First-principles data

O11Rb2Sb4 [C2/m] by r²SCAN shifted to the HSE06 gap => n at 589 nm along the indicatrix axis 20° from the crystallographic c axis 1.77, refractive index along the b axis at 589 nm 1.78, refractive index for 589 nm light polarised at an angle of 26° to the a-axis 1.81
C16H32CuN14O6 [P-1] by r²SCAN+rVV10 shifted to the HSE06 gap => refractive index for 589 nm light polarised at an angle of 27° to the a-axis 1.51, n at 589 nm along the indicatrix axis 35° from the crystallographic c axis 1.72, RI at 589 nm (vibration direction 52° from b) 1.76
gamagarite (Ba2FeHO9V2) by r²SCAN+U shifted to the HSE06 gap => refractive index (589 nm, nearly ⊥ bc plane) 2.01, refractive index along the b axis at 589 nm 2.03, n at 589 nm along the indicatrix axis 8° from the crystallographic c axis 2.10
LaNa3Pu2S6 [C2/m] by r²SCAN shifted to the HSE06 gap => refractive index n for 589 nm light polarised almost normal to the a–b plane 2.12, refractive index for 589 nm light polarised at an angle of 5° to the a-axis 2.38, refractive index along the b axis at 589 nm 2.41
Br5InMnSr [C2/c] by r²SCAN+U+rVV10 shifted to the HSE06 gap => n at 589 nm along the indicatrix axis 4° from the crystallographic c axis 1.87, refractive index (589 nm, nearly ⊥ bc plane) 1.93, refractive index along the b axis at 589 nm 1.94
ClINi [C2/m] by r²SCAN+U+rVV10 shifted to the HSE06 gap => refractive index (589 nm, nearly ⊥ bc plane) 2.24, n at 589 nm along the indicatrix axis 4° from the crystallographic c axis 2.29, refractive index along the b axis at 589 nm 2.36
Cl8FeHg2K [P-1] by r²SCAN+U+rVV10 shifted to the HSE06 gap => RI at 589 nm (vibration direction 22° from b) 1.95, refractive index for 589 nm light polarised at an angle of 29° to the a-axis 2.02, n at 589 nm along the indicatrix axis 29° from the crystallographic c axis 2.12
BiPuS4Tl2 [P2/m] by r²SCAN+rVV10 shifted to the HSE06 gap => n at 589 nm along the indicatrix axis 12° from the crystallographic c axis 3.25, refractive index for 589 nm light polarised at an angle of 30° to the a-axis 3.32, refractive index along the b axis at 589 nm 3.34
C3H5N2O4PZn [P2_1/c] by r²SCAN+rVV10 shifted to the HSE06 gap => refractive index along the b axis at 589 nm 1.59, refractive index for 589 nm light polarised at an angle of 3° to the a-axis 1.66, refractive index n for 589 nm light polarised almost normal to the a–b plane 1.70
LiYCoF6 [P42nm] by r²SCAN+U shifted to the HSE06 gap => ordinary refractive index at 589 nm 1.48, c-axis refractive index at 589 nm 1.50
Ag2F6ScTl [R-3] by r²SCAN shifted to the HSE06 gap => ordinary refractive index at 589 nm 1.70, c-axis refractive index at 589 nm 1.69
Cl8NaSbSn2 [P2/m] by r²SCAN+rVV10 shifted to the HSE06 gap => refractive index along the b axis at 589 nm 2.20, refractive index (589 nm, nearly ⊥ bc plane) 2.30, n at 589 nm along the indicatrix axis 6° from the crystallographic c axis 2.30
Ag3Cl2F6Re [C2/m] by r²SCAN shifted to the HSE06 gap => refractive index for 589 nm light polarised at an angle of 18° to the a-axis 1.59, refractive index along the b axis at 589 nm 2.21, n at 589 nm along the indicatrix axis 19° from the crystallographic c axis 2.08
O2PtRb5Se [P4/mmm] by r²SCAN+rVV10 shifted to the HSE06 gap => ordinary refractive index at 589 nm 1.86, c-axis refractive index at 589 nm 2.00
Li2Na2O6TeZn [C2] by r²SCAN shifted to the HSE06 gap => refractive index n for 589 nm light polarised almost normal to the a–b plane 1.75, refractive index for 589 nm light polarised at an angle of 4° to the a-axis 1.79, refractive index along the b axis at 589 nm 1.80
AuF2Rb [P6_3/mmc] by r²SCAN shifted to the HSE06 gap => ordinary refractive index at 589 nm 1.60, c-axis refractive index at 589 nm 1.57
La2NbO6Rb [C2/m] by r²SCAN shifted to the HSE06 gap => refractive index n for 589 nm light polarised almost normal to the a–b plane 1.99, refractive index for 589 nm light polarised at an angle of 7° to the a-axis 2.01, refractive index along the b axis at 589 nm 2.01
Cs2KNpO5 [Immm] by r²SCAN shifted to the HSE06 gap => refractive index n_a at 589 nm 1.92, refractive index along the b axis at 589 nm 1.91, c-axis refractive index at 589 nm 1.94
Ag4O5Te [C2/c] by r²SCAN shifted to the HSE06 gap => refractive index along the b axis at 589 nm 2.43, refractive index n for 589 nm light polarised almost normal to the a–b plane 2.41, refractive index for 589 nm light polarised at an angle of 3° to the a-axis 2.47
NiPdSn2Ti2 [Pm] by r²SCAN shifted to the HSE06 gap => refractive index for 589 nm light polarised at an angle of 27° to the a-axis 4.70, n at 589 nm along the indicatrix axis 17° from the crystallographic c axis 4.81, refractive index along the b axis at 589 nm 4.92
C28H22CuN8O6 [P-1] by r²SCAN+rVV10 shifted to the HSE06 gap => RI at 589 nm (vibration direction 44° from b) 1.55, RI at 589 nm (vibration direction 46° from b) 1.93, refractive index for 589 nm light polarised at an angle of 39° to the a-axis 2.14
Ba3Cl4F4Pb [P4mm] by r²SCAN shifted to the HSE06 gap + SOC => ordinary refractive index at 589 nm 1.84, c-axis refractive index at 589 nm 1.82
HfRh2Sb2Ti [Pm] by r²SCAN shifted to the HSE06 gap => refractive index n for 589 nm light polarised almost normal to the a–b plane 5.03, refractive index for 589 nm light polarised at an angle of 7° to the a-axis 5.08, refractive index along the b axis at 589 nm 5.09
NiSeO4 [C2/c] by r²SCAN+U shifted to the HSE06 gap => refractive index along the b axis at 589 nm 1.74, n at 589 nm along the indicatrix axis 42° from the crystallographic c axis 1.79, refractive index for 589 nm light polarised at an angle of 35° to the a-axis 1.86
AgS3TlU [Cmcm] by r²SCAN+rVV10 shifted to the HSE06 gap => refractive index n_a at 589 nm 3.34, refractive index along the b axis at 589 nm 2.78, c-axis refractive index at 589 nm 3.10
WO2F [Pc] by r²SCAN+U shifted to the HSE06 gap => refractive index along the b axis at 589 nm 0.90, n at 589 nm along the indicatrix axis 11° from the crystallographic c axis 1.40, refractive index for 589 nm light polarised at an angle of 25° to the a-axis 1.65
Br6In2RbU [R3] by r²SCAN+U shifted to the HSE06 gap => ordinary refractive index at 589 nm 1.99, c-axis refractive index at 589 nm 1.96
C12H9ClN2O4 [P-1] by r²SCAN+rVV10 shifted to the HSE06 gap => RI at 589 nm (vibration direction 35° from b) 1.58, n at 589 nm along the indicatrix axis 31° from the crystallographic c axis 2.17, refractive index for 589 nm light polarised at an angle of 31° to the a-axis 2.76
In2S5 [C2/c] by r²SCAN+rVV10 shifted to the HSE06 gap => refractive index along the b axis at 589 nm 2.66, refractive index for 589 nm light polarised at an angle of 49° to the a-axis 2.84, n at 589 nm along the indicatrix axis 39° from the crystallographic c axis 3.01
Cd2SeTe [I-42d] by r²SCAN+rVV10 shifted to the HSE06 gap => ordinary refractive index at 589 nm 2.85, c-axis refractive index at 589 nm 2.84
C15H13Cl2NOS [P-1] by r²SCAN+rVV10 shifted to the HSE06 gap => RI at 589 nm (vibration direction 36° from b) 1.59, refractive index for 589 nm light polarised at an angle of 24° to the a-axis 2.04, n at 589 nm along the indicatrix axis 30° from the crystallographic c axis 3.34
Ni2V2O7 [P21/c] by r²SCAN+U shifted to the HSE06 gap => refractive index for 589 nm light polarised at an angle of 39° to the a-axis 2.23, n at 589 nm along the indicatrix axis 49° from the crystallographic c axis 2.31, refractive index along the b axis at 589 nm 2.34